Simulation summary

crystal; space group; system; method; volume [Å³ per atom]
orthorhombic MgZn₃Se₃Te; Amm2; -; PET-OMAD-S (machine-learned potential); 24.7
monoclinic VNb₅N₃; Cm; -; HSE06; 12.7
orthorhombic AgPS; Pnma; biaxially strained by +1.2% in the (001) plane; SG4; 20.1
OsPdAs; F-43m; -; r2SCAN; 15.9